## (CH3)3CNH2 adsorbed on Rh(111) precovered with 2.5 Me-amd per nm², 1.57 nm² cell, Me-amd: N,N'-dimethylacetamidinate
optB88-vdW//rev-vdW-DF2 results
remark: the same calculation in rev-vdW-DF2 missed its lab check on clean surfaces
E_ads (negative if bound): -1.24 eV

## amorphous In-Zn oxide (In:Zn = 1:2), Zn atom (bonded to 4 O; 3.44 Å from the defect) at interstitial H (charge -1; as a hydroxyl; nearest metals Zn at 2.3 Å, Zn at 2.4 Å, In at 2.8 Å, Zn at 3.0 Å and In at 3.0 Å)
LAK on r²SCAN geometries results
remark: such values missed their lab check; a learned potential made the glass; it may ionize in a larger cell; metals trap two of the electrons, and in HSE06 such forms are almost never as stable as charge +1
⁶⁷Zn NMR quadrupolar coupling parameter C_Q: 23.7 MHz

## ZnO(0001) (wurtzite, hydroxylated, 5.6 bridging OH/nm²), surface Zn atom (bonded to 3 O, and to O of the adsorbate; 1.3 Å below the adsorbate-free surface's top heavy atom) beside intact adsorbed H2O, areal coverage of 0.92 per square nanometer
r²SCAN ΔSCF on r²SCAN+rVV10 geometries results
remark: the slab has an unscreened polarization field; the slab's own field lowers the top's lines by roughly 0.2 eV against the substrate's; its calibration, in a metal, may not carry over; a bond of the surface opens
Zn 2p3/2 core-level binding energy (CLBE, from the surface's pre-adsorption vacuum level, aligned to one measured peak): 1024.44 eV

## bare Ru(0001), N atom (bonded to 2 H and C, and to Ru of the surface) of intact adsorbed (3-aminopropyl)triethoxysilane, coverage 0.63 per nm²
RPBE ΔSCF on r²SCAN+rVV10 geometries results
remark: its lab check passed, but had no case like this
BE(N 1s) relative to the Fermi edge with single-line experimental calibration: 399.75 eV

## cubic boron nitride, B antisite on the N site (B_N), charge 0, spin 1, about Cs symmetry, nucleus: B with 4 N at 1.56 to 1.57 Å, 3.97 Å from the atom with the most spin, mean of 4 alike
hybrid DFT (HSE06) results
remark: the ground state is unsure
nuclear quadrupole coupling constant of ¹¹B: 0.14 MHz
N↑ − N↓ in the atom's Voronoi cell: 0.013 electrons
l = 0 projected spin population in the atom's PAW sphere: 0.002 electrons
p-projected spin magnetization within the atom's PAW sphere: 0.009 electrons

## Cl-saturated Si(001)-(2×1) surface, reaction P(SiH3)3(g) + Cl* → P(SiH3)2* + SiH3Cl(g) (exchange with a surface group; the two bonds swap partners) at a surface Si atom, slab area 2.36 nm² per cell
r²SCAN+rVV10 results
remark: not checked against measurements
intrinsic activation energy (adsorbed state to transition state): 1.36 eV
transition-state energy relative to the separated reactants: 1.04 eV
reverse activation energy relative to the adsorbed products: 0.75 eV

## aqueous [Ru(C2O4)3]³⁻ ion, octahedral, doublet, ligand bound by 6 carboxyl O; ligand, in any protonation state: oxalate
B3LYP-D4/C-PCM with 12 explicit outer waters results
mean length of the Ru–O bonds to the ligand's carboxyl donors: 2.046 angstrom
number of hydrogen bonds accepted from the solute by outer-shell water molecules: 0.00
no. of H-bonds accepted from outer H₂O: 10

## zircon-type hafnium silicate, Sc atom occupying a Hf lattice site (Sc_Hf), charge 0, spin 1/2, about C1 symmetry, nucleus: O with 1 Si at 1.61 Å and 2 Hf at 2.12 to 2.26 Å, 2.63 Å from the atom with the most spin
hybrid DFT (HSE06) results
remark: a lower, rearranged state exists
smallest-magnitude principal value of the ¹⁷O hyperfine tensor: 4.92 MHz
¹⁷O A-tensor eigenvalue of intermediate magnitude: 5.02 MHz
¹⁷O HFC principal value Aii (greatest in magnitude): -16.3 MHz
A_iso^core(¹⁷O): 5.76 MHz

## wurtzite aluminum nitride (P63mc), B-vacancy pair (B_Al–V_N), total magnetization (μB): 0 for q = +1, 1 for q = 0
HISS results
remark: such values missed their lab check
vertical transition energy for radiative electron capture, initial charge state +1: 0.54 eV
vertical photoionisation energy for electron release from charge state 0: 2.49 eV
vertical luminescence energy for valence-band hole capture, initial defect charge 0: 4.13 eV
vertical optical ionization energy, hole to the valence band, initial charge state +1: 6.08 eV

## amorphous SiOCN with 11 at.% H (Si40O40N18C10H14 model), reaction Si-O + H2S → Si-SH + H-O of one molecule with one Si-O bond, at one 1.68 Å bond picked for a low product, with the attacked Si bonded to 2 O, 1 N and 1 C, and the leaving O to 2 Si at an angle of 153° to the bond
transition-state theory on r²SCAN+rVV10 results
remark: not checked against measurements; the glass is a bond-switching model; may be several orders of magnitude too high; no tunnelling or back reaction
common logarithm of the rate constant in s⁻¹ at T = 25 °C, given a molecule neighboring the bond: -23.3
log10 per-bond rate (s⁻¹, equilibrated with 1 bar of gas, 25 °C): -23.3

## gas-phase ligand exchange Nb((CH3)3CN)(N(CH3)2)3 + BCl3 → Nb((CH3)3CN)(N(CH3)2)2Cl + BCl2N(CH3)2
PBE0-D3(BJ)//ωB97X-D3(BJ) results
remark: not checked against measurements
enthalpy change at 298 K from the separated reactants to the singlet activated complex of step 2 of 2: -142.8 kJ/mol

## aluminum antimonide (F-43m), H_i at the 30° Al-core Shockley partial, Burgers vector 1/6⟨112⟩, line along ⟨110⟩, glide plane (111), core structure: glide set, with its core atoms paired along the line, one defect per 17.5 Å of line
HSE06 on r²SCAN geometries results
remark: not checked against measurements
lowest-formation-energy charge state in the dislocation core, EF at midgap: 1 e
most stable charge state in the bulk with the Fermi level at mid-gap: -1 e
(+1/-1) transition level above the bulk valence band maximum for the defect in bulk material: 0.69 eV